DFT results

Ag2Hf4ScB8 (P3m1) by r2SCAN -> bulk modulus B0 175 GPa
CaGe5P6Se18 (P1) by HSE06, on the structure from r2SCAN+rVV10 -> optical dielectric constant ε∞ calculated with HSE06 7.79